Simulation summary

- reduced-density amorphous InGaZnO4 (ρ = 5.24 g cm⁻³), Ga atom (bonded to 4 O; 2.79 Å from the defect) at an O vacancy holding one H (charge -1; as H on metal; the missing O was bonded to 2 In and 2 Zn; nearest metals In at 1.7 Å, Zn at 1.8 Å, In at 2.1 Å, Zn at 2.3 Å and Ga at 3.4 Å): LAK on r²SCAN geometries (remark: such values missed their lab check; a learned potential made the glass; it may ionize in a larger cell; metals trap two of the electrons, and in HSE06 such forms are almost never as stable as charge +1) ⁷¹Ga NMR quadrupolar coupling parameter C_Q 15.3 MHz